With PET-MAD-S 1.6+D3(BJ) (machine-learned potential), we obtain for Ga2AlP2Sb [P3m1] a heat of formation of -0.35 eV atom⁻¹.

Calculations on a W2Mo(10-10) slab [#164] (slab thickness = 11.6 Å) with LDA yield a density of states N(E) averaged over approximately E_F ± 0.2 eV of 0.670 states/eV per atom.

With HSE, we obtain for a V_Sn^{0} center in ordered Sn0.2Si0.8C [#160] (40-atom supercell) (remark: doubtful: the moment doesn't fit the electron count, so bands are partly filled on this k-mesh) a calculated occupied-unoccupied gap of 0.000 eV, a cell spin magnetic moment of 1.5 μB and a largest local spin magnetic moment μ_spin of 0.384 μB.

With LDA, we obtain for a BaNi2PAs(100) slab [#107] (slab thickness = 7.9 Å) (remark: doubtful: it includes the strain energy of another functional's geometry) a surface energy γ of 0.96 J/m².

With GGA-PBEsol, we obtain for the (010) surface of WCrGe2Si2 [Amm2] (9.1 Å film) (remark: doubtful) a work function Φ of 4.45 eV.

With GGA-PBE, we obtain for AgCuAl2 [R3m] a cell volume per atom of 15.6 Å3/atom.

Calculations on Cr2In [#139] with PET-OMat-S (machine-learned potential) yield a cell volume per atom of 14.8 Å3/atom.

Calculations on an ordered Hg0.5Zn0.5Se0.5Te0.5(11-20) slab [#160] (slab thickness = 6.4 Å) with PET-OMAD-S (machine-learned potential) yield a surface energy γ of 0.17 J/m².

Calculations on PtCuAl4 [#166] with GGA-PBEsol yield a heat of formation of -0.53 eV atom⁻¹.

With GGA-PBE, we obtain for RuPdNiSi6 [#107] a unit-cell edge length a of 3.931 Å, a length of lattice vector c of 17.37 Å, a crystallographic density D_x of 5.378 g cm⁻³, an average nearest-neighbor distance of 2.406 Å and a shortest interatomic distance d_min of 2.346 Å.

With r2SCAN+D3(BJ), we obtain for a neutral Cd vacancy in Cd3Zn3TeS2Se3 [P31m] (36-atom cell, from the pure elements) (remark: doubtful: it includes the strain energy of another functional's geometry) an energy of formation of 3.78 eV.

Calculations on a NbMo2(100) slab [#69] (slab thickness = 6.3 Å) with GGA-PBEsol yield a work function Φ of 3.89 eV.

With revPBE, we obtain for a (100) film of HfTiSi2 (about 7 Å thick (on the ordered crystal's own axes), with Zr for the outermost Ti) an electron affinity of 3.07 eV.

Calculations on the (100) surface of AgCuS [Cmcm] (5.8 Å film) with GGA-PBE yield an E_vac − E_VBM of 5.44 eV.

Calculations on a CuZnS4(001) slab [#14] (slab thickness = 5.9 Å) with GGA-PBE yield a density of states N(E) averaged over approximately E_F ± 0.2 eV of 0.332 states/eV per atom.

Calculations on TaVC2 [#123] with PET-OMAD-S (machine-learned potential) yield a cell volume per atom of 10.0 Å3/atom.

Calculations on a neutral Ge vacancy (site 1 of 6) in SiGe [P1] (24-atom cell, Si-rich) with PBE+rVV10L (remark: doubtful: it includes the strain energy of another functional's geometry) yield an energy of formation of 2.80 eV.

With CHGNet 0.3.0 (machine-learned potential), we obtain for SrPbMgMoO6 [#82] a bulk elastic modulus of 108 GPa.

Calculations on the (11-20) surface of GaTaC2 [R3m] (8.6 Å film) with GGA-PBE yield an average nearest-neighbor distance of 2.005 Å, a slab thickness d between the centres of the outermost atoms of 6.963 Å and a shortest interatomic distance d_min of 1.936 Å.

With PET-OMat-S (machine-learned potential), we obtain for Mn3MgC [Pm-3m] a bulk elastic modulus of 121 GPa.

With r²SCAN, we obtain for Ta3S4 [#12] (remark: doubtful: it includes the strain energy of another functional's geometry) a heat of formation of -1.10 eV atom⁻¹.

Calculations on a P_S center (site 1 of 3) in a sheet of ordered GeS1.5Se0.5 (doped with 16.7% phosphorus) with GGA-PBE (remark: doubtful) yield a work function Φ of 5.77 eV.

Calculations on an ordered GeS0.5Te0.5(010) slab [#8] (slab thickness = 8.1 Å) with GGA-PBE yield an E_vac − E_VBM of 4.95 eV.

With r²SCAN, we obtain for a V_S^{0} center in ordered MgS0.5Se0.25Te0.25 [#65] (32-atom supercell, elemental reference states) (remark: doubtful: it includes the strain energy of another functional's geometry) an energy of formation of 4.70 eV.